{"compound": "hydroxylated m-HfO2(001) slab with 7.6 bridge-bonded OH per nm² of surface", "system": "C atom (bonded to 3 F and C; C-F 1.32 to 1.38 Å, C-C 1.56 Å) of intact adsorbed hexafluoroacetylacetone (enol), coverage = 0.95/nm2", "method": "HSE06 ΔSCF on r2SCAN+rVV10 geometries", "remark": "not checked against measurements; at best metastable, as a reacted form is lower", "core-level C 1s binding-energy shift (relative to C bonded to 3 F and C in gaseous Hhfac, 1.32, 1.34, 1.35 and 1.54 Å from its heavy neighbours) [eV]": -0.96}
{"compound": "F-terminated amorphous SiO2 (4.1 F nm⁻²)", "system": "C atom (bonded to 2 H and 2 C; one of 2 alike) of intact adsorbed BuNH2, coverage = 0.69/nm2", "method": "PBEsol ΔSCF on r2SCAN+rVV10 geometries", "remark": "not checked against measurements; one small patch, and a learned potential made the glass; the surface is metastable, as it has a lower form", "core-level C 1s binding-energy shift (relative to C bonded to 2 H and 2 C in gaseous BuNH2, a mean over 2 such atoms) [eV]": 0.56}